Computed values

Ga4TeSeS2 in No. 156
functional: PBEsol+D3(BJ)
calculated direct band gap: 0.313 eV